DFT results

Pa-Pt compound Pa3Pt (Pnma, #62), (110) slab by r²SCAN -> surface formation energy 1.38 J/m²
scandium gallium silicide Sc2GaSi2 (P4/mbm, #127), (110) slab by r²SCAN -> surface formation energy 1.18 J/m²
Li-Sc-Ag compound LiScAg2 (Fm-3m, #225), (111) slab by r²SCAN -> surface formation energy 1.01 J/m²
(110)-oriented Al5As3S3 surface (I212121, #24) by r2SCAN+rVV10 -> surface formation energy 0.91 J/m²
yttrium aluminum germanide YAl2Ge2 (P-3m1, #164), (01-12) slab by r²SCAN -> surface formation energy 0.72 J/m²
Ir4Si3As2Te3 (P1), (010) surface by r2SCAN+rVV10 -> surface formation energy 1.35 J/m²
BaCaNI (R3m), (10-17) surface by r²SCAN -> surface formation energy 0.32 J/m²
yttrium bismuth oxide Y3BiO6 (Ia-3, #206), (111) slab by r²SCAN -> surface formation energy 0.81 J/m²
(310)-oriented Sn6As4OS surface (Pm, #6) by r²SCAN (remark: perhaps lowered by a distortion) -> surface formation energy 0.34 J/m²
(001)-oriented Ti2CsOTe2 surface (P4/mmm, #123) by r2SCAN+rVV10 -> surface formation energy 0.40 J/m²
terbium cadmium telluride Tb2CdTe4 (Fd-3m, #227), (100) slab by r2SCAN+rVV10 -> surface formation energy 0.55 J/m²
(103)-oriented Tb2TeS2 surface (Immm, #71) by r²SCAN -> surface formation energy 0.53 J/m²
(0001)-oriented B8O surface (R3m, #160) by r²SCAN (remark: may be polar) -> surface formation energy 3.43 J/m²
copper nickel fluoride CuNiF6 (R-3, #148), (01-12) slab by r2SCAN+U+rVV10 -> surface formation energy 0.88 J/m²
(100)-oriented Al4La4BaLi10SiO20 surface (Cm, #8) by r²SCAN -> surface formation energy 1.26 J/m²
barium copper zinc silicide Ba4CuZn3Si19 (R3c, #161), (02-21) slab by r²SCAN -> surface formation energy 0.93 J/m²
(001)-oriented GaCsC9Te2 surface (C2/m, #12) by r2SCAN+rVV10 -> surface formation energy 0.13 J/m²
CsAlGeO4 (Pma2), (010) surface by r²SCAN -> surface formation energy 0.80 J/m²
Mg-Co-Ga compound MgCoGa2 (Pnma, #62), (210) slab, non-spin-polarized by r²SCAN -> surface formation energy 1.33 J/m²
CuAl2SiO6 (P1), (101) surface by r2SCAN+U (remark: may be polar) -> surface formation energy 1.27 J/m²
(001)-oriented AlOs2Fe2Ti2Sb surface (P-4m2, #115), non-spin-polarized by r²SCAN -> surface formation energy 2.78 J/m²
V-W compound V2W (Fmmm, #69), (011) slab by r²SCAN -> surface formation energy 3.13 J/m²
La-Ni-Rh-Zn compound La3Ni2RhZn3 (P-62m, #189), (11-20) slab, non-spin-polarized by r²SCAN -> surface formation energy 1.09 J/m²
Cs2BaTa2O7 (I4/mmm), (001) surface by r2SCAN+rVV10 -> surface formation energy 0.21 J/m²